Computed values

Formula  Space group  Method  Heat of formation [eV per atom]
Li2NbF6  P312  MS-B86bl  -2.8